Calculated properties

An ordered monolayer of the carboxylic acid C13H26O2 (R-COOH → RCOO* + H*, R = dodecyl, H* on a surface anion) on clean α-Al2O3(0001) surface (surface density 2.56 molecules per nm², 1 in each cell) was studied in rev-vdW-DF2 (remark: this kind of calculation missed its lab check), where its d_SAM (top uncoated-surface atom to top adsorbate atom, excl. H) equals 10.5 Å.